Within r2SCAN, cubic Nb4GaS8 (F-43m) is found to have a calculated density of 4.59 g/cc, an energy above the convex hull of competing phases of 22 meV per atom and an energy of cohesion of 5.21 eV atom⁻¹.